First-principles data

crystal & symmetry & system & method & net Bader charge on As in the ground state [e] \\
\hline
wurtzite GaN & P63mc & As on N's site next to B on Ga's site, charge +2, atom: As with 1 N at 2.10 Å, 1 B at 2.16 Å and 3 Ga at 2.30 to 2.49 Å, part of the defect & DFT-r2SCAN & -0.34 \\